Computed values

crystal; space group; case; functional; remark; result
yttrium gold silicide (YAu2Si2); I4/mmm; (103)-oriented surface; r2SCAN; -; electron work function 4.44 eV
KSi2O4(OH); P212121; -; G0W0 with the Bethe-Salpeter equation (from r2SCAN); -; "calculated Eg^opt (G0W0+BSE) 7.73 eV; lowest direct exciton energy (G0W0+BSE) 7.74 eV; calculated binding energy of the exciton associated with the optical gap 1.07 eV"
Sc4N2S3; C2/m; -; r2SCAN; without LO-TO splitting; highest phonon wavenumber at q = 0 (without LO–TO splitting) 733 cm^-1
Ni8FeS8; Fm-3m; -; r2SCAN; -; "largest atomic magnetic moment 3.01 Bohr magnetons; saturation magnetic polarisation Js 0.00 T; magnitude of the spin polarisation of the Fermi-level density of states 0.0 %; energy advantage of parallel spin alignment over the best alternative arrangement -27 meV per magnetic atom"
CaAlGeH; P3m1; -; r2SCAN+rVV10; -; "density 3.33 g/cm³; formation energy ΔEcp relative to the most competing phases -1 meV atom⁻¹; atomization energy per atom 3.65 eV/atom"
Rb3OCl; R-3c; -; r2SCAN; -; "density 3.26 g/cm³; formation energy ΔEcp relative to the most competing phases 33 meV atom⁻¹; atomization energy per atom 2.78 eV/atom"
manganese iron vanadium telluride (MnFeVTe3); R3m; -; r2SCAN; -; heat of formation -0.35 eV/atom
LaCoSn intermetallic; P4/nmm; -; PBE; -; total magnetic moment per atom 0.26 Bohr magnetons per atom